At the HSE06 on r2SCAN geometries level, a Zn atom (bonded to 4 O; 2.60 Å from the defect) at interstitial H (charge -1; as a hydroxyl; nearest metals Ga at 2.6 Å, Zn at 2.6 Å, Zn at 2.7 Å, In at 3.0 Å and Ga at 3.2 Å) in amorphous-phase InGaZnO4 (remark: such values missed their lab check; a learned potential made the glass; it may ionize in a larger cell; metals trap two of the electrons, and in HSE06 such forms are almost never as stable as charge +1; includes a lasting rearrangement of the glass) shows a QCC C_Q for Zn-67 of 24.6 MHz. At the RPBE//r2SCAN+rVV10 level, the reaction H2O(g) → O(surface) + H2(g) on initially unpassivated copper (110) surface with oxygen adsorbed to an areal density of 1.4 atoms/nm² (surface unit cell of 0.72 nm²) (remark: r2SCAN+rVV10 missed its lab check) shows a coverage-averaged reaction energy, 0 → this coverage of 1.21 eV. According to r2SCAN, aluminum-terminated CsCl-type RhAl(111) with an atomically flat, uncontaminated surface (primitive 2D unit cell of the surface) has a surface interlayer relaxation Δd12/d0 (negative for contraction) of -0.1 %. At the a collision-limit estimate on PBE0-D3(BJ) level, the gas-phase reaction InH2(OiPr) → InH(OiPr) + H (remark: not checked against measurements) shows a maximum possible log10 k∞ at 200 °C, k∞ in s⁻¹ of -14.1, a maximum possible log10 k∞ at 300 °C, k∞ in s⁻¹ of -8.8 and a maximum possible log10 k∞ at 400 °C, k∞ in s⁻¹ of -5.0. According to r2SCAN+rVV10, the reaction H2 → H* + H* on bare CoSi2(111), ending in a Si-Co-Si trilayer (1.10 nm² cell) (remark: this method missed its lab check on barriers) has an ETS − EIS, with the adsorbed state as initial state (IS) of 0.35 eV and a transition-state energy referenced to the reactants at infinite separation of 0.30 eV. At the RPBE//r2SCAN+rVV10 level, the removal of one surface atom as InF3(g) on fluorinated bixbyite In2O3(111) with a bridging F density of 3.4 nm⁻², after 2-for-1 replacement of 3.4 O nm⁻² by F (surface unit cell of 1.78 nm²) (remark: not checked against measurements; a rebuilt layer, which a real surface needn't reach; an upper bound) shows a removal energy of the most easily removed site found, with surface species providing any ligands of 2.47 eV. According to rev-vdW-DF2, the reaction Mo(N(CH3)2)2* → Mo(CH3NCH2)(N(CH3)2)* + H* on Mo(321) (remark: this method puts whole depositions too far uphill) has a ΔE_rxn (species adsorbed separately) of -0.90 eV. According to r2SCAN, a Ga atom (neighbours O at 1.84, 1.85 and 1.85 Å; H at 1.54 Å; nearest metal Zn at 2.90 Å; 1.54 Å from the defect) at an O vacancy holding one H (charge -1; as H on metal; the missing O was bonded to 1 In and 2 Ga; nearest metals Ga at 1.5 Å, In at 1.6 Å, Ga at 2.3 Å, Ga at 3.3 Å and Zn at 3.6 Å) in amorphous InGaZnO_x (In/Ga/Zn molar ratio 1/4/1) (remark: such values missed their lab check; a learned potential made the glass; metals trap two of the electrons, and in HSE06 such forms are almost never as stable as charge +1) has a ⁷¹Ga NMR quadrupolar coupling parameter C_Q of 23.7 MHz and a quadrupole asymmetry parameter η of 0.89. According to ωB97X-D3(BJ), gaseous MnBr2⁺ (quintet, cation of: manganese dibromide) has a q_Hirshfeld(Mn) of 0.79 e, a Hirshfeld atomic charge of each Br of 0.11 e, a Hirshfeld spin population on the Mn atom of 4.62 and a spin population (Hirshfeld) of each bromine atom of -0.31. According to optB88-vdW//r2SCAN+rVV10, the reaction N-H* + RuCp2 → N-Ru(C5H5)* + CpH (RuCp2 = bis(cyclopentadienyl)ruthenium) at a full inhibitor layer of acetylacetone (enol) (bound by Hacac + NH2* → C5H7O2* + NH3; 3.4 per nm²) on a-Si3N4 with 4.3 NH2/nm² and 4.3 NH/nm² (1.16 nm² surface unit cell) (remark: not checked against measurements; from a constrained structure, not a true saddle; its edge-sharing tetrahedra may be unusually reactive; one patch of a glass that a learned potential made; the slab has a lower form) has a transition-state energy referenced to the reactants at infinite separation of 5.49 eV, an ETS − EIS, with the adsorbed state as initial state (IS) of 6.27 eV and a shift of the transition-state energy by the inhibitor, inhibited less uninhibited surface, each at its best site of 4.02 eV. According to transition-state theory with Eckart tunneling on ωB97M-V//ωB97X-D3(BJ), the gas-phase ligand exchange WH2Cp2 + AlH3 → WH3Cp + AlH2Cp (remark: not checked against measurements; in ωB97M-V at 300 °C it's limited by the products' separation, so only an upper bound; a ground state's spin is unsure; one step's saddle wasn't found in DFT; needs a change of spin, so may be far slower; strong spin-orbit coupling is left out) has a log10 of the singlet-channel high-pressure limiting rate coefficient in cm³ molecule⁻¹ s⁻¹ at 100 °C of -38.4, a log10 of the singlet-channel high-pressure limiting rate coefficient in cm³ molecule⁻¹ s⁻¹ at 200 °C of -31.2, a log10 of the singlet-channel high-pressure limiting rate coefficient in cm³ molecule⁻¹ s⁻¹ at 300 °C of -26.6 and a log10 of the singlet-channel high-pressure limiting rate coefficient in cm³ molecule⁻¹ s⁻¹ at 400 °C of -23.3. According to HSE06, interstitial C next to interstitial N in diamond cubic Si [Fd-3m] (in its lowest form at each charge) has a lowest principal elastic dipole moment at charge 0 (positive sign: defect expands the lattice) of -0.4 eV, a P2 (q = 0), elastic dipole tensor eigenvalue with P1 ≤ P2 ≤ P3 (positive for expansion) of 6.5 eV and a P1 in the 0 charge state (elastic dipole principal values ordered P1 ≥ P2 ≥ P3, positive for dilatation of the crystal) of 24.6 eV. According to PBEsol ΔSCF on r2SCAN+rVV10 geometries, a C atom (in C3H7Cl2Si; bonded to 3 H and C) of reacted Si(nPr)Cl3 (split into C3H7Cl2Si (on Ti) and Cl (on Ti)) on clean TiN(100) (θ = 0.86 nm⁻²) (remark: not checked against measurements; other products may be lower) has a core-level C 1s binding-energy shift (relative to C bonded to 3 H and C in gaseous Si(nPr)Cl3, after adding the adsorbate-free surface's work function) of -2.71 eV. According to RPBE//rev-vdW-DF2, the reaction cyclo[CCH2CH2CHCH(O)CH2CH2CH]* → cyclo[CCCH2CH2CH(O)CHCH2CH2]* + H* on Ir(211) (remark: not checked against measurements) has a ΔE_rxn (species adsorbed separately) of -0.41 eV. At the PBE0-D3(BJ) level, gaseous MoOF2 shows a magnitude of the electric dipole moment, μ of 0.13 D, a HOMO energy level of -7.60 eV, a computed HOMO–LUMO energy gap of 4.30 eV, a zero-point energy (ZPE) of 17.5 kJ/mol and a standard molar entropy at 298 K of 315 J/(mol K). At the transition-state theory on rev-vdW-DF2//r2SCAN+rVV10 level, the reaction O-H* + HfCl4 → O-HfCl3* + HCl (first ligand exchange) on OH-covered a-SiO2 with 4.1 OH nm⁻² (surface cell area 1.45 nm²) (remark: r2SCAN+rVV10 missed its lab check on barriers; one patch of a glass that a learned potential made; the products lie above the transition state; the reference surface relaxed to a lower form) shows a log10 of the number of barrier crossings per second per free site from the gas at 1 Torr, 300 °C of 4.3, a log10 of the number of barrier crossings per second per free site from the gas at 1 Torr, 400 °C of 3.7, a log10 k (s⁻¹) for barrier crossing from the adsorbed state, 100 °C of 6.0, a log10 k (s⁻¹) for barrier crossing from the adsorbed state, 200 °C of 7.4, a log10 k (s⁻¹) for barrier crossing from the adsorbed state, 300 °C of 8.3 and a log10 k (s⁻¹) for barrier crossing from the adsorbed state, 400 °C of 8.9. According to transition-state theory with Eckart tunneling on r2SCAN-D4//ωB97X-D3(BJ), the gas-phase oxidative addition Pt(CH2CHCH2)2 + H2 → PtH2(CH2CHCH2)2 (remark: the same calculation in ωB97M-V missed its lab check on rates; may be far slower at low pressure) has a log10 rate constant (cm3 molecule-1 s-1, 100 °C, high-P limit) of -21.6, a log10 rate constant (cm3 molecule-1 s-1, 200 °C, high-P limit) of -19.5, a log10 rate constant (cm3 molecule-1 s-1, 300 °C, high-P limit) of -18.2 and a log10 rate constant (cm3 molecule-1 s-1, 400 °C, high-P limit) of -17.2. According to collision theory for hard spheres 5 Å across, the gas-phase protolysis Sc(N(CH3)2)3 + HCl → Sc(N(CH3)2)2Cl + HN(CH3)2 (remark: not checked against measurements; no saddle was found, and the real rate may be far lower; the pair may be trapped as a complex) has a log10 k∞ at 100 °C (upper limit, k∞ in cm³ molecule⁻¹ s⁻¹) of -9.4, a log10 k∞ at 200 °C (upper limit, k∞ in cm³ molecule⁻¹ s⁻¹) of -9.3, a log10 k∞ at 300 °C (upper limit, k∞ in cm³ molecule⁻¹ s⁻¹) of -9.3 and a log10 k∞ at 400 °C (upper limit, k∞ in cm³ molecule⁻¹ s⁻¹) of -9.3. At the r2SCAN level, Ru (elemental ruthenium) [No. 194] (uniaxial tension along [2-1-10] superimposed on a constant hydrostatic tensile stress of 2 GPa, other stress components relaxed, stress and strain relative to the hydrostatic state) shows a lowest phonon frequency at 10% tensile strain (small-supercell wavevectors, translational modes excluded, negative if imaginary) of 1.35 THz. At the r2SCAN level, an ordered alloy with Sc on 1 of 8 Al sites in AlN [P63mc] (wurtzite structure, neutral Al7ScN8 cell of symmetry P3m1, in tension along [0001], other stresses relaxed) shows an Al-N bond length (most elongated bond of this type) under a tensile strain of 12.5% of 2.165 Å, an Al-N bond length (most elongated bond of this type) under a tensile strain of 15% of 2.320 Å, an Al-N bond length (most elongated bond of this type) under a tensile strain of 15.6% of 2.381 Å and an Al-N bond length (most elongated bond of this type) under a tensile strain of 16% of 2.387 Å. At the HSE06 + Boltzmann transport with a constant mean free path level, B33 HfNi (at the r2SCAN equilibrium geometry, lattice constants ordered a < c < b) (remark: the same calculation in r2SCAN missed its lab check) shows a Hall carrier concentration nH at 295 K (from the magnitude of the mean RH) of 13.3 ×10²² cm⁻³ and a Hall mobility per nanometre of carrier mean free path (T = 295 K) of 0.312 cm² V⁻¹ s⁻¹. At the optB88-vdW//r2SCAN+rVV10 level, the reaction O-H* + HfCl4 → O-HfCl3* + HCl at a full inhibitor layer of ethanethiol (bound by EtSH + OH* → C2H5S* + H2O; 3.3 per nm²) on amorphous HfO2 with 6.7 OH per nm² (1.19 nm² cell) (remark: not checked against measurements; one patch of a glass that a learned potential made; the separated products may be too high) shows a reaction energy between isolated reactants and isolated products of -0.62 eV. According to r2SCAN+rVV10 on rescaled rev-vdW-DF2 geometries, C adsorbed on Al-terminated RuAl(100) (1.4 C atoms per nm², energetically preferred site) (remark: the same calculation in rev-vdW-DF2 missed its lab check on pure metals) has a C adsorption energy relative to gas-phase CH4 − 2 H2 (negative = exothermic) of 2.69 eV. According to B2GP-PLYP-D3(BJ)//ωB97X-D3(BJ), the gas-phase dissociative electron attachment e⁻ + POCl2 → POCl + Cl⁻ (remark: not checked against measurements) has a 0 K thermochemical threshold energy of -1.92 eV. According to LAK on r2SCAN geometries, a Zn atom (bonded to 3 O and 1 H; to 4 O without the defect; 1.75 Å from the defect) at an O vacancy holding one H (charge +1; as H on metal; the missing O was bonded to 4 Zn; nearest metals Zn at 1.8 Å, Zn at 1.8 Å, Zn at 2.4 Å, Zn at 2.9 Å and Zn at 3.1 Å) in amorphous In-Zn oxide (In:Zn = 1:5) (remark: such values missed their lab check; a learned potential made the glass) has a QCC C_Q for Zn-67 of 10.9 MHz. According to HSE06 ΔSCF on HSE06+D3(BJ) geometries, an O atom (bonded to 1 H at 0.97 Å and 2 Hf at 2.10 to 2.17 Å; bonded to the added H; 1.1 Å into the amorphous HfO2 from the interface) at interstitial H (charge +1; 0.2 Å into the amorphous HfO2 from the interface) in a stack of single-layer MoS2 with an amorphous HfO2 overlayer (remark: atoms' shifts narrowly missed their lab check; one small model of the interface) has a ΔEB(O 1s) referenced to the average line position inside the a-HfO2 layer without the defect of 1.63 eV. At the HSE06 level, a stack of SiO2 on Si(001) under 1.5% biaxial compression (IF2) (remark: one small model of the interface; this method missed its lab check) shows a VBO, Si relative to a-SiO2, Ev(Si) − Ev(a-SiO2) of 4.17 eV and a conduction band minimum of amorphous SiO2 relative to the Si conduction band minimum of 2.35 eV. According to DD-r2SCAN, the (Cl_O + v_O) complex in monoclinic zirconium(IV) oxide [No. 14] (energetically preferred configuration in each charge state) (remark: not checked against measurements) has an algebraically smallest eigenvalue of Pij, the elastic dipole tensor, in the +1 charge state with EF at the valence-band edge (positive if the crystal expands) of 0.7 eV, an intermediate principal value of the elastic dipole tensor (positive = expansive) for charge state +1, Fermi level at the VBM of 15.3 eV and a most positive principal value of the elastic dipole tensor for charge state +1, Fermi level pinned at the VBM (positive for an expansive defect) of 19.0 eV. According to HSE06 on r2SCAN geometries, an O atom (bonded to 2 In and 1 Ga at 1.87 to 2.16 Å) in amorphous InGaZnO_x (In/Ga/Zn molar ratio 3/1/1) (sample 4, generated by quenching, no defect introduced) (remark: such values missed their lab check; a learned potential made the glass; the sign means little, as η is near 1) has a nuclear quadrupole coupling constant C_Q of ¹⁷O of 3.79 MHz. According to ωB97M-V/SMD//B3LYP-D4, the solute Si(OH)3-OAs(OH)2 in liquid H2O (before reaction begins at the bond denoted by the dash) has a Wiberg bond index of the Si–O bond to the leaving group of 0.74, a central Si atomic charge (IAO) of 1.93 e, an IAO charge q(O) of the leaving atom of -0.97 e, a highest occupied molecular orbital (HOMO) energy of -10.252 eV and an energy of the lowest unoccupied molecular orbital (which may be diffuse) of 0.739 eV. At the PBEsol level, randomly located tungsten vacancy defects (V_W) in WC (tungsten monocarbide) [No. 187] (defect-to-lattice-site ratio 5.9:100, corresponding to 12% of the tungsten positions) (remark: some light atoms bonded to each other) shows a typical spacing from one tungsten atom to the closest other tungsten atom of 2.79 Å, a typical shortest W–C distance for each W atom of 2.12 Å and a typical spacing from one carbon atom to the closest other carbon atom of 2.74 Å. At the r2SCAN level, interstitial Cl in amorphous In-Zn oxide (In:Zn = 1:3) (at a site where it rests at charge -1 as a chloride ion, with Cl bonded to Zn at 2.40 Å, Zn at 2.40 Å, Zn at 2.41 Å, Zn at 2.61 Å, Fermi level at the conduction band minimum, against ½Cl2) (remark: a learned potential made the glass; not checked against measurements; one site in one model) shows a formation energy at charge -1 of -0.35 eV.